DFT results

Compound  Symmetry  Case  Theory  Remark  Result
ordered Hf0.5Zr0.375Ti0.125  Pmn21  -  SevenNet-l3i5 (machine-learned potential)  -  ΔHf 0.01 eV/atom
TaHfSb2  P21  -  hybrid DFT (HSE06)  -  S-wave velocity of the polycrystalline material 2.382 km s⁻¹; Debye temperature (elastic) 288.1 K
NbBiO4  P-1  substitutional platinum impurity at the bismuth site (7-fold site), doped with 12.5% platinum  hybrid DFT (HSE06)  doubtful: the result may have an error that comes from the set-up or the analysis  average distance from the dopant site to its 7 nearest neighbors 2.438 Å
Pb2SeTe  I41/amd  neutral Se vacancy, 32-atom cell, from the pure elements  DFT (r2SCAN)  doubtful  defect formation enthalpy ΔHf 2.82 eV